O-O dimer formed by self-trapped holes (peroxide, defect charge +2) in a-InGaZnO₄ prepared at a cooling rate of 3 K/ps, in a few-Å radius around an O site at the VB edge, original nearest neighbors Zn 1.86 Å, In 2.03 Å, In 2.10 Å
functional: HISS
remark: a learned potential made the glass; not checked against measurements, and a related check on crystals missed; one site in one model
transition level below conduction band (+2/0): 1.91 eV
transition level above valence band (+2/0): 1.59 eV

an interstitial O2 molecule in amorphous In-Ga-Zn oxide (In:Ga:Zn = 5:1:3), mean over sites beside voids
functional: HSE06 (relaxed in HSE06)
remark: a learned potential made the glass; not checked against measurements, and a related check on crystals missed
transition level below conduction band (0/-1): 0.52 eV
transition level below conduction band (-1/-2): 0.16 eV

H_i in a-Ga-Zn-O (Ga:Zn = 1:5), 150-atom supercell, sample 2
functional: r²SCAN
remark: a learned potential made the glass; not checked against measurements; the RPA puts such levels lower in energy
transition level below conduction band (+1/-1, between each charge's most stable site, counting only the hydride at -1): -0.57 eV
transition level below conduction band (+1/-1, between each charge's most stable site): -0.57 eV

fluorine-on-oxygen substitutional defect in amorphous indium-gallium-zinc oxide (In:Ga:Zn molar ratio of 5:1:6), oxygen position formerly bound to one gallium (1.82 Å) and two indium atoms (2.15, 2.16 Å)
functional: HSE06 (relaxed in HSE06)
remark: a learned potential made the glass; not checked against measurements; one site in one model; may include the glass's own relaxation
transition level below conduction band (+1/-1): -1.37 eV